Simulation summary

formula, system, functional, mean Cu=O distance [angstrom], mean copper–oxygen distance for inner-sphere water ligands [angstrom], mean count of donated hydrogen bonds to outer-sphere water, average number of hydrogen bonds accepted from outer-sphere water molecules
CuO(H2O)4⁺ (aq), "square pyramidal, triplet", B3LYP-D4/C-PCM with 12 explicit outer waters, 1.888, 2.110, 8, 3.7